Computed values

formula	space group	system	functional	result
orthorhombic NaRuO3	Pnma, orthorhombic	-	DFT-r2SCAN	shear modulus 98 GPa; modulus of elasticity 244 GPa
orthorhombic TlCuZrS3	Cmcm, orthorhombic	temperature: 900, bands: hse06, carriers: electrons, doping: 19	phonons at Γ and the response to a field (r²SCAN)	relative permittivity εr (static, AMSET input) 41.6; ħω_po 25 meV